According to PBEsol, ordered In0.5Al0.5P in Ima2 has an enthalpy of formation of -0.4 eV/atom.
At the PBE+D3(BJ) level, AuScCl4 in C2/m shows an enthalpy of formation of -1.4 eV/atom.
At the r²SCAN level, germanium telluride (GeTe) in F-43m shows an enthalpy of formation of 0.3 eV/atom. Experiment gives GeTe (R3m) a formation enthalpy of -32.64 kJ/mol (298 K).
At the MACE-MPA-0 (machine-learned potential) level, YSiGeNbS8 in I-4m2 shows an enthalpy of formation of -0.8 eV/atom.